We ran hybrid DFT (HSE06) on the (100) face of monoclinic Y2Cu2O5 (#12) (17.2 Å film) and found that its calculated band gap Eg is 0.00 eV.

We ran hybrid DFT (HSE06) on neutral Mo_Ti in tetragonal TiMoSn (#139) (30-atom cell) and found that its density of states N(E) averaged over approximately EF ± 0.4 eV is 0.568 states/eV per atom.

We ran SevenNet-l3i5 (machine-learned potential) on SrCoTeO5 (C2/c) and found that its lowest Γ-point phonon frequency excluding acoustic modes (imaginary reported as negative) is 41.97 1/cm.

We ran HSEsol on a (10-10) film of Ca2Ag (about 7 Å thick, with La for the outermost Ca) and found that its density of states N(E) averaged over approximately EF ± 0.2 eV is 0.955 states/eV per atom.